{"compound": "SrV3O7", "space_group": "No. 59", "method": "hybrid DFT (HSE06)", "calculated least direct gap [eV]": 3.82}
{"compound": "HfCoSi", "space_group": "No. 62", "method": "DFT (r2SCAN)", "resistivity times mean free path along worst axis [×10⁻¹⁶ Ω m²]": 35.7, "spin polarisation of current [%]": -11}